DFT results

Crystal	Symmetry	Case	Method	Remark	Result
cubic In3AlSb4	P-43m	Sb-on-Al antisite	r2SCAN+rVV10 with HSE06 band edges	-	photoluminescence linewidth at room temperature for recombination of a conduction-band electron with the defect in charge state +2 0.18 eV
monoclinic GeP	C2/m	P vacancy, site 4i at 0.34 0 0.95	r2SCAN+rVV10 with HSE06 band edges	further charges may be stable	photoluminescence linewidth at room temperature for recombination of a conduction-band electron with the defect in charge state 0 0.24 eV
hexagonal La3CuGeS7	P63	Ge-site Sb	r2SCAN with HSE06 band edges	-	emission linewidth at room temperature for hole capture by the 0 charge state 0.40 eV
tetragonal GeS2	I-42d	Ge-site As	r2SCAN with HSE06 band edges	-	photoluminescence linewidth at room temperature for recombination of a conduction-band electron with the defect in charge state +1 0.51 eV
double perovskite Sr2MgUO6	-	O-site N, Wyck. 4e, frac. coords [0.18, 0.21, 0.46]	r2SCAN with HSE06 band edges	further charges may be stable	photoluminescence linewidth at room temperature for recombination of a conduction-band electron with the defect in charge state 0 0.55 eV
monoclinic BaIn2O4	P21/m	In-site Ni, Wyck. 2e, frac. coords [0.84, 0.25, 0.89]	r2SCAN with HSE06 band edges	-	emission linewidth at room temperature for hole capture by the -1 charge state 0.59 eV
monoclinic GeSeS	P21/c	S-site N	r2SCAN+rVV10 with HSE06 band edges	-	photoluminescence linewidth at room temperature for recombination of a conduction-band electron with the defect in charge state 0 0.37 eV
monoclinic Ti3O3N2	Cm	Ti self-interstitial	r2SCAN with HSE06 band edges	-	emission linewidth at room temperature for hole capture by the +3 charge state 0.48 eV